Calculations on CoZnCa3O6 in R-3c (bands: pbesol) with DFT (PBEsol) yield an energy width W of the d bands nearest the Fermi level of 3.01 eV, a largest hopping integral in the frontier d bands of 0.109 eV and a frontier d-level spread of 2.43 eV.